First-principles data

Fe4Cu3CdO12 (space group Im-3), neutral O vacancy, 40-atom cell, from the pure elements by r2SCAN -> formation energy 1.9 eV
MnFe5Co2 (space group I4/mmm), neutral Mn vacancy, 32-atom cell, from the pure elements by PBEsol -> formation energy 1.6 eV